Calculated properties

At the r2SCAN level, Ba2WTeO8 (I-4) shows an enthalpy of formation of -2.41 eV per atom.